SrMgB2O5 [P21/c], Tb_{Sr} defect, under the most favorable growth conditions for the defect
functional: r2SCAN with HSE06 band edges
formation energy with Fermi level at valence band top (charge +1): -3.33 eV
formation energy with Fermi level at valence band top (charge 0): 2.48 eV
formation energy with Fermi level at valence band top (charge -1): 7.51 eV

skutterudite iridium triphosphide [Im-3], (310) facet, half a layer of Ir termination above P, from the bulk band edges
functional: DFT-HSE06
ionization energy: 4.19 eV

BaGeTeO6 [P312], H_{i} defect, under the most favorable growth conditions for the defect
functional: r2SCAN with HSE06 band edges
formation energy with Fermi level in mid gap: 0.44 eV

AgZnInTe3 [Cm], V_{In} defect, under the most favorable growth conditions for the defect
functional: r2SCAN+rVV10 with HSE06 band edges
remark: further charges may be stable
formation energy with Fermi level at valence band top (charge +1): 2.35 eV
formation energy with Fermi level at valence band top (charge 0): 2.18 eV
formation energy with Fermi level at valence band top (charge -1): 2.21 eV
formation energy with Fermi level at valence band top (charge -2): 2.24 eV
formation energy with Fermi level at valence band top (charge -3): 2.97 eV